formula & space group & system & functional & number of unpaired electrons in the +1 charge state & number of unpaired electrons in the 0 charge state & number of unpaired electrons in the -1 charge state \\
\hline
Ag₃BO₃ & R-3c & Cd_Ag & r2SCAN with HSE06 band edges & 0.00 & 1 & 0.00 \\
InAl₂Sb₃ & Cc & Sn_In & r2SCAN+rVV10 with HSE06 band edges & 0.00 & 1 & 0.00 \\